Computed values

Calculations on a (100)-oriented surface of AsLi<sub>2</sub>S<sub>4</sub>Tl (I-42m) (t<sub>film</sub> = 16.5 Å) with HSE06 yield a surface formation energy of 0.22 J/m².
With r²SCAN, we obtain for a neutral Zr vacancy in ZrTi2NiSi4 (Pm) (32-atom cell, from the pure elements) an E<sub>f</sub> of 3.22 eV.
With r²SCAN, we obtain for a V<sub>Ti</sub>[0] center in Ti-Fe-Ir compound TiFe<sub>2</sub>Ir (F-43m) (32 atoms/cell) (remark: doubtful) an electronic DOS in a window of about ±0.4 eV centered on the Fermi energy of 0.478 states/eV per atom, a spin polarization near the Fermi level of -29.94 %, a total spin magnetic moment of the cell of 42.22 μB and a largest on-site spin moment of 3.087 μB.
Calculations on a (11-20)-oriented surface of lithium beryllium arsenide (LiBeAs) (P6<sub>3</sub>mc) (t<sub>film</sub> = 5.8 Å) with PBEsol+D3(BJ) yield an electron affinity (EA) of 3.74 eV.
Calculations on AlB<sub>2</sub>LuO<sub>6</sub> (R-3) with DD-PBE0 yield a theoretical largest eigenvalue gap in the neighborhood of the Fermi level of 9.234 eV and a theoretical energy of the lowest unoccupied state relative to the highest occupied state of 9.234 eV.
With r2SCAN+rVV10, we obtain for NaAgMnTe2 (P3m1) a total spin magnetic moment of the cell of 30 μB and a largest on-site spin moment of 4.561 μB.
With PBEsol, we obtain for the Mg-Hf-Ni compound MgHfNi<sub>2</sub> (P4/mmm) an electronic DOS in a window of about ±0.4 eV centered on the Fermi energy of 0.703 states/eV per atom.
Calculations on V substituting for Si in BaSiO3 (P212121) (1 in 8) with HSE06 yield a theoretical largest eigenvalue gap in the neighborhood of the Fermi level of 3.528 eV, a theoretical energy of the lowest unoccupied state relative to the highest occupied state of 3.528 eV, a total spin magnetic moment of the cell of 1 μB and a largest on-site spin moment of 0.773 μB.